First-principles data

## amorphous phase of InGaZnO4 (3 K/ps quench), O atom (bonded to 3 Ga; 2.66 Å from the defect) at interstitial H (charge +1; as a hydroxyl; nearest metals Ga at 2.3 Å, Ga at 2.6 Å, In at 2.8 Å, In at 3.1 Å and In at 3.1 Å)
DFT-r2SCAN results
remark: such values missed their lab check; a learned potential made the glass
quadrupole coupling C_Q of ¹⁷O: 5.48 MHz
field-gradient asymmetry η: 0.30